| compound | system | functional | remark | shortest molybdenum-molybdenum bond from adsorbate to surface [Å] | shortest Mo–Al bond length between adsorbate and surface [Å] | shortest Cl–Al bond length between adsorbate and surface [Å] | shortest Cl–Mo bond length between adsorbate and surface [Å] | r_max(Mo–Cl), adsorbate-internal bonds [Å] |
|---|---|---|---|---|---|---|---|---|
| adsorbed MoCl4 on Mo(321) with preadsorbed Al at 5.4 atoms/nm² | lateral cell area: 1.11 nm² | rev-vdW-DF2 | it may split as it lands | 2.52 | 2.89 | 2.30 | 2.46 | 2.54 |